Simulation summary

WTiO4 (Pmc21) by r²SCAN -> lattice constant a 3.895 Å, lattice constant b 9.128 Å, lattice constant c 5.461 Å
(100) NbFeGe surface (Pnma), 12.5 Å thick by TM -> density of states within about 0.2 eV of the Fermi level 0.849 states/eV per atom
(100) In4AlP3Sb2 surface (I-4m2), 8.6 Å thick by HSE -> surface energy 0.57 J/m²
(100) TlCuBiCl6 surface (C2), 13.8 Å thick by GAM (remark: doubtful: it includes the strain energy of another functional's geometry) -> surface energy 0.17 J/m²
(010) KTlCdSnTe4 surface (I222), 4.2 Å thick by HSE -> computed smallest direct gap 1.808 eV
Ti3Si (Cmcm), As-for-Si substitution (As_Si), 1 out of 8 by LDA -> density of states within about 0.4 eV of the Fermi level 1.119 states/eV per atom
BaMgSeSO8 (R3) by v2-sregTM -> hole mass (harmonic mean over directions) 2.828 m_e
(0001) Sc2Pd2Sn surface (R-3m), 4.9 Å thick by LDA (remark: doubtful) -> work function 3.17 eV
Mg2Ag5Cu (Pbam), neutral Mg interstitial, 32-atom cell, from the pure elements by SCAN+rVV10 (remark: doubtful: it includes the strain energy of another functional's geometry) -> defect formation energy 1.12 eV
Y7Pd2S2 (Imm2), (010) surface, 14.9 Å film by HSE -> work function 3.61 eV
Ti2Nb3N5 (I4/mmm), (110) surface, 4.3 Å film by HSEsol -> work function 2.64 eV
TiV2Cr (P4/mmm), neutral H at an interstitial site (H_i), 32-atom supercell, referenced to the pure elements by vdW-DF-cx (remark: doubtful: it includes the strain energy of another functional's geometry) -> defect formation energy -0.65 eV